ordered Zr0.5Ti0.5N (No. 123); DFT-r2SCAN; particle elongation (Gibbs–Wulff construction): 1.08; flatness of the equilibrium crystal shape: 1; Wulff-averaged surface energy: 1.49 J m⁻²; formation energy ΔE_f for a 5 nm crystallite: -1.709 eV per atom; sphericity of the Wulff shape: 0.81
AcRh (No. 62); DFT-r2SCAN; particle elongation (Gibbs–Wulff construction): 1.08; flatness of the equilibrium crystal shape: 1.08; area fraction of the dominant facet family in the Wulff shape: 35 %; Wulff-averaged surface energy: 0.86 J m⁻²; formation energy ΔE_f for a 5 nm crystallite: -0.491 eV per atom; sphericity of the Wulff shape: 0.92
C2Ta2Zr (No. 71); DFT-r2SCAN; particle elongation (Gibbs–Wulff construction): 1.01; flatness of the equilibrium crystal shape: 1.06; area fraction of the dominant facet family in the Wulff shape: 58 %; Wulff-averaged surface energy: 2.31 J m⁻²; formation energy ΔE_f for a 5 nm crystallite: -0.485 eV per atom; sphericity of the Wulff shape: 0.85
Hg3S2Se (No. 9); r2SCAN+rVV10; particle elongation (Gibbs–Wulff construction): 1.05; flatness of the equilibrium crystal shape: 1.01; area fraction of the dominant facet family in the Wulff shape: 29 %; Wulff-averaged surface energy: 0.35 J m⁻²; formation energy ΔE_f for a 5 nm crystallite: -0.132 eV per atom; sphericity of the Wulff shape: 0.92
Hf2ZrPbB5 (Cmcm); DFT-r2SCAN; particle elongation (Gibbs–Wulff construction): 1.12; flatness of the equilibrium crystal shape: 7.98; area fraction of the dominant facet family in the Wulff shape: 82 %; Wulff-averaged surface energy: 0.62 J m⁻²; sphericity of the Wulff shape: 0.48
pyrochlore iridate Ir2O7Y2; DFT-r2SCAN; particle elongation (Gibbs–Wulff construction): 1; flatness of the equilibrium crystal shape: 1; Wulff-averaged surface energy: 1.47 J m⁻²; formation energy ΔE_f for a 5 nm crystallite: -2.150 eV per atom
Hf3MnSe7 (No. 12); r2SCAN+rVV10; particle elongation (Gibbs–Wulff construction): 1.04; flatness of the equilibrium crystal shape: 2.27; area fraction of the dominant facet family in the Wulff shape: 44 %; Wulff-averaged surface energy: 0.50 J m⁻²; formation energy ΔE_f for a 5 nm crystallite: -1.310 eV per atom; sphericity of the Wulff shape: 0.81
Ba3O9Ru2 (No. 167); DFT-r2SCAN; particle elongation (Gibbs–Wulff construction): 1; flatness of the equilibrium crystal shape: 1.64; area fraction of the dominant facet family in the Wulff shape: 84 %; Wulff-averaged surface energy: 0.43 J m⁻²; formation energy ΔE_f for a 5 nm crystallite: -1.981 eV per atom; sphericity of the Wulff shape: 0.83